Computed values

the gas-phase reaction GeCl3(OH) → GeCl2(OH) + Cl
functional: PBE0-D3(BJ)
d(Ge-Cl) to the leaving ligand in the reactant: 2.121 Å
total Wiberg-Mayer bond order to the leaving ligand: 0.88
relaxed force constant of the dissociating bond: 264 N/m
sum of Bader atomic charges over the leaving ligand in the reactant: -0.52 e
electronic bond dissociation energy without fragment relaxation: 382 kJ/mol